Calculated properties

We ran DFT (LDA) on Ti2VSi2 (P4/mbm, no. 127) and found that its density of states within about 0.4 eV of the Fermi level is 0.650 states/eV per atom.
When Ir substituting for Co in full-Heusler Co2FeAl (1 out of 16) is calculated with r2SCAN+rVV10, the density of states within about 0.4 eV of the Fermi level is 0.328 states/eV per atom, the spin polarisation near the Fermi level is 10.89 %, the net spin moment of the cell is 40.14 μB and the largest spin moment on one atom is 2.981 μB.
When Pd substituting for Sn in Ti2Sn (P63/mmc, no. 194) (25% Pd doping) is calculated with mBEEF, the density of states within about 0.4 eV of the Fermi level is 1.149 states/eV per atom.
When F substituting for O in α-Ti2O3 (16.7% F doping) is calculated with GFN1-xTB (tight binding), the density of states within about 0.4 eV of the Fermi level is 1.890 states/eV per atom.
When Cl substituting for Se (site 1 of 5) in Pt4SSe5Te2 (P3m1, no. 156) (1 out of 15) is calculated with rev-vdW-DF2, the density of states within about 0.4 eV of the Fermi level is 0.335 states/eV per atom.
When neutral Zr on the Bi site in HfZrBi (I4mm, no. 107) (27-atom host supercell) is calculated with r2SCAN+SOC, the density of states within about 0.4 eV of the Fermi level is 0.779 states/eV per atom.
When a neutral Eu interstitial in RbEuO2 (R-3m, no. 166) (28-atom host supercell) is calculated with DFT-PBEsol, the density of states within about 0.4 eV of the Fermi level is 1.595 states/eV per atom, the spin polarisation near the Fermi level is 100 %, the net spin moment of the cell is 51 μB and the largest spin moment on one atom is 6.394 μB.
We ran r2SCAN+SOC on Pt substituting for Ir in A15 Mo3Ir (1 out of 8) and found that its density of states within about 0.4 eV of the Fermi level is 1.032 states/eV per atom.
We ran DFT-r2SCAN on Ru substituting for Nb in B1 NbC (1 out of 16) and found that its density of states within about 0.4 eV of the Fermi level is 0.397 states/eV per atom.
We ran rev-vdW-DF2 on a neutral missing Se atom (site 5 of 8) in TaTi2SnSe8 (P3m1, no. 156) (36-atom host supercell) and found that its density of states within about 0.4 eV of the Fermi level is 0.375 states/eV per atom.
When Al substituting for Pt in Y2PtSi3 (P6/mmm) (1 in 4) is calculated with DFT (LDA), the density of states within about 0.4 eV of the Fermi level is 0.311 states/eV per atom.
When Hf2PdSi2 (Immm, no. 71) is calculated with DFT-PBEsol, the density of states within about 0.4 eV of the Fermi level is 0.531 states/eV per atom.